Ni substituting on the Cu site at the (211) twin interface in the θ phase CuAl₂, Cu substitutional site, 3.1 Å off the boundary plane, 1 solute/0.74 nm²
functional: r²SCAN
remark: not checked against measurements
E_seg vs. substitutional solute in bulk CuAl₂ (E_seg < 0: segregation favored): -0.18 eV

cubic Y2O3 (Ia-3), F on O's site next to Zr on Y's site, charge -1, spin 1/2, on the Y site with 6 O at a mean 2.28 Å, about C1 symmetry, nucleus: Y with 5 O at 2.22 to 2.35 Å and 1 F at 2.31 Å, with the most spin
functional: r2SCAN on HSE06 geometries
integrated spin magnetization in the atom's Voronoi volume: 0.202 electrons

the reaction Al(N(CH3)2)(Cp)* → Al(N(CH3)2)* + (Cp)* on Al-terminated D023-ZrAl3(110)
functional: RPBE//rev-vdW-DF2
E_TS − E_IS, with the adsorbed reactant as initial state: 0.51 eV

alpha-Al₂O₃ (R3̄c), F(O)–C(O) center, lowest-energy structure taken separately for each charge
functional: HSE
remark: the pair may not be bound; not checked against measurements
relaxation volume of the defect with charge +2, electron chemical potential at the VBM: 8.1 Å³
defect relaxation volume in charge state +2 at E_F = E_CBM: 24.6 Å³

monoclinic ZrO2 (P21/c), Ta on Zr's site next to a vacancy of O, in its lowest form at each charge
functional: HSE
remark: not checked against measurements
relaxation volume of the defect with charge -1, electron chemical potential at the VBM: -4.3 Å³
defect relaxation volume in charge state -1 at E_F = E_CBM: -3.7 Å³
gradient of formation energy against tensile biaxial strain, (001) plane, charge -1, p-type limit (E_F at VBM): -31 meV/%
formation energy change per unit tensile strain under [100] uniaxial stress, q = -1, E_F at the valence band maximum: -15 meV/%

beta-Ga₂O₃ (C2/m), S(O)–In(Ga) center, charge +1, spin 1/2, on the O site with 3 Ga at a mean 1.91 Å and the Ga site with 6 O at a mean 2.00 Å, about C1 symmetry, nucleus: Ga with 3 O at 1.81 to 1.83 Å and 1 S at 2.23 Å, 2.23 Å from the atom with the most spin
functional: HSE
remark: this charge is never the stable one
⁶⁹Ga quadrupolar coupling constant C_Q: 31.0 MHz
η: 0.36
integrated spin magnetization in the atom's Voronoi volume: 0.001 electrons
integrated s spin density inside the atomic PAW sphere: -0.002 electrons
p-orbital spin population in the atom's PAW sphere: -0.004 electrons
d-orbital spin population in the atom's PAW sphere: 0.002 electrons

clean NiSi(010) (Pnma setting, b the shortest axis), intact adsorbed SiH2, adsorbed at an areal density of 0.89/nm²
functional: r2SCAN on r2SCAN+rVV10 geometries
remark: the thin slab distorts; the surface is metastable, as it has a lower form; at best metastable, as a reacted form is lower; a bond of the surface opens
work function of the adsorbate-covered surface: 4.86 eV

hydrogen-passivated Si₀.₅Ge₀.₅(100)-2×1 surface with a single H bonded to every dimer atom, etch step F2(g) → F (on a further Ge and a further Si) + F (on the site's own Si), with the surface's Ge-Si parted (the first reaction of F2 near the Si-Ge dimer bond of (*GeH)(*Si)2SiH), at a site with one Si that starts bonded to H at 1.49, Si at 2.35, Si at 2.36 and Ge at 2.46 Å, 1.22 nm² cell
functional: r2SCAN+rVV10
remark: not checked against measurements; one random arrangement of the alloy
reaction energy from separated reactants to product: -5.92 eV